Calculated properties

## S1 Se7 Sn8 (space group Cm, #8)
DFT-r2SCAN results
remark: doubtful: it includes the strain energy of another functional's geometry
energy of mixing from SnS and SnSe in the Pnma structure: 1.548 meV/atom